Formula	Space group	Case	Functional	Remark	Magnetic moment [μB/atom]	experiment
Br1 Cl1 Ti1	P4/nmm	(100) surface, d_slab = 8.8 Å	LDA	-	0.67	-
Cr1 O6 Ru2	-	freestanding sheet	PBE	doubtful	0.28	-
Hf2 Nb1 O16 Ti1 Zr4	Imm2	-	WC	-	0.04	-
FeW	Pm-3m	-	PBE	-	0.91	-
Cu	-	thin film exposing the (110) face, around 9 angstroms thick, outermost copper swapped out for nickel	LDA	-	0.08	-
C1b NiMnSb	-	(110) surface, d_slab = 4.2 Å	PBEsol	-	1.34	-
1T-VTe2	P-3m1	sheet, 2 layers	r2SCAN+D3(BJ)	-	0.45	-
TiPS3	R-3	-	LDA	doubtful	0.00	-
As1 C2 Mn2 Na6 O14 P1	Pm	-	HSE06	-	0.38	-
fcc Co	-	(111) surface, d_slab = 10.0 Å	PBEsol	-	1.71	-
Ni1 Si1 V1	F-43m	(110) surface, d_slab = 3.9 Å	WC	-	0.33	-
B2 CeTe	-	-	r2SCAN+D3(BJ)	-	0.92	-
Fe3NiB2	Fmm2	(110) surface, 5.4 Å film	LDA	-	1.05	-
B1 Cr1	-	thin film exposing the (001) face, around 7 angstroms thick, outermost chromium swapped out for iron	LDA	-	0.34	-
FeSi-type MnSi	-	-	LDA	-	0.50	saturation moment per atom 0.2 μB (below Curie temperature)
tetragonal rutile VO2	-	(100) surface, d_slab = 4.6 Å	PBEsol	-	0.33	-